| crystal | space group | method | remark | harmonic average of the effective mass of holes over crystal directions [m_0] |
|---|---|---|---|---|
| rhombohedral KNbO3 | R3m, no. 160 | HSE06 | doubtful | 1.637 |